Simulation summary

Task: estimate the r²SCAN result for a thin (100)-oriented layer of MgYAl4 (t_film ≈ 9 Å, surface ∥ parent {11-20}_hex, Ag replacing the outermost Mg).
Answer: density of states within about 0.2 eV of the Fermi level 0.484 states/eV per atom